First-principles data

Cu$_2$CdSnTe$_4$ in I$\bar{4}$2m, manganese incorporated on the copper sublattice, 25% Mn by HSE06 hybrid DFT (remark: doubtful: the moment doesn't fit the electron count, so bands are partly filled on this k-mesh) → computed widest DOS gap near the Fermi level E$_F$ 0.444 eV, computed HOMO-LUMO energy gap ΔE$_{HL}$ 0.000 eV, net μ$_{spin}$ per cell 4.75 μB, largest atomic spin magnetic moment 4.439 μB
HgRhF6 in R-3, Sb substituting for Hg, 1 in 4 by AM05 → computed widest DOS gap near the Fermi level E$_F$ 1.223 eV, computed HOMO-LUMO energy gap ΔE$_{HL}$ 0.000 eV
lead tetroxide in Pbam, ruthenium incorporated on the lead sublattice (site 2 of 2), 1 in 12 by optB88-vdW → computed widest DOS gap near the Fermi level E$_F$ 0.383 eV, computed HOMO-LUMO energy gap ΔE$_{HL}$ 0.383 eV [observed: undoped Pb3O4 (red lead, P42/mbc): band gap 2.25 eV]
Y3Sc2Al3O12 in Ia-3d by mTASK → computed widest DOS gap near the Fermi level E$_F$ 6.662 eV, computed HOMO-LUMO energy gap ΔE$_{HL}$ 6.662 eV [observed: band gap 6.0 eV (garnet, 298 K)]
Y$_3$CuSnSeS$_6$ in P6$_3$, far pair by HSE06 hybrid DFT → computed widest DOS gap near the Fermi level E$_F$ 2.602 eV, computed HOMO-LUMO energy gap ΔE$_{HL}$ 2.602 eV, defect–defect interaction energy (negative if attractive) -0.049 eV
Be$_3$CdZn$_2$Te$_6$ in P3m1, arsenic incorporated on the tellurium sublattice (site 2 of 6), 1 in 24 by HSE06 hybrid DFT → computed widest DOS gap near the Fermi level E$_F$ 2.140 eV, computed HOMO-LUMO energy gap ΔE$_{HL}$ 0.000 eV
mullite-type Bi$_2$Al$_4$O$_9$ by DD-r2SCANH → computed widest DOS gap near the Fermi level E$_F$ 5.263 eV, computed HOMO-LUMO energy gap ΔE$_{HL}$ 5.263 eV
BaCoP$_2$O$_7$ in P$\bar{1}$ by N12 (remark: doubtful) → computed widest DOS gap near the Fermi level E$_F$ 1.777 eV
Rb$_2$LiInF$_6$ in Fm$\bar{3}$m, calcium incorporated on the rubidium sublattice, 1 in 8 by DFT (PBEsol) → computed widest DOS gap near the Fermi level E$_F$ 4.214 eV, computed HOMO-LUMO energy gap ΔE$_{HL}$ 0.262 eV
Sr$_2$OsO$_6$ in P$\bar{3}$ by MN12-L → computed widest DOS gap near the Fermi level E$_F$ 1.264 eV, computed HOMO-LUMO energy gap ΔE$_{HL}$ 1.264 eV
MgZn$_3$S$_2$Te$_2$ in P3m1 by HSE06 hybrid DFT → computed widest DOS gap near the Fermi level E$_F$ 1.029 eV, computed HOMO-LUMO energy gap ΔE$_{HL}$ 1.029 eV
CrGa$_2$AlO$_6$ in R3, platinum incorporated on the chromium sublattice, 1 in 4 by r2SCAN+rVV10 → computed widest DOS gap near the Fermi level E$_F$ 1.934 eV, computed HOMO-LUMO energy gap ΔE$_{HL}$ 0.000 eV
CdZn$_7$S$_6$Te$_2$ in P3m1, neutral native zinc interstitial, 48-atom cell by r2SCAN meta-GGA → computed widest DOS gap near the Fermi level E$_F$ 0.644 eV, computed HOMO-LUMO energy gap ΔE$_{HL}$ 0.644 eV
K2NiF4-type calcium orthosilicate in I4/mmm, tin incorporated on the calcium sublattice, 1 in 10 by HSE06 hybrid DFT → computed widest DOS gap near the Fermi level E$_F$ 4.863 eV, computed HOMO-LUMO energy gap ΔE$_{HL}$ 4.863 eV
platinous sulfide in P4$_2$/m, gallium incorporated on the platinum sublattice (site 3 of 3), 1 in 16 by HSE06 hybrid DFT → computed widest DOS gap near the Fermi level E$_F$ 0.953 eV, computed HOMO-LUMO energy gap ΔE$_{HL}$ 0.000 eV [observed: undoped PtS (P42/mmc): optical gap 0.8 eV (298 K)]
Na$_2$LaBiTe$_4$ in P2/m, strontium incorporated on the lanthanum sublattice, 1 in 4 by HSE06 hybrid DFT (remark: doubtful: the k-mesh, or the interpolation on it, may be too coarse) → computed widest DOS gap near the Fermi level E$_F$ 1.738 eV